{"formula": "a shorted capacitor of monoclinic (P21/c) ZrO2 (001) between Pt(110) electrodes", "case": "8 cation planes thick, clamped to the polar phase's lattice, twofold axis a along the polar phase's long axis, fcc Pt strained to fit the film, abrupt single-domain model", "xc": "LDA on r²SCAN+rVV10 geometries", "remark": "not checked against measurements; the electrode is strained by up to 5.3%; an electrode reconstructed; an electrode reconstructed in the reference capacitor", "total energy of the capacitor minus that of its polar-film counterpart [meV per formula unit]": -15, "combined interface and field term in the energy relative to the polar-film capacitor [J m⁻²]": 0.22}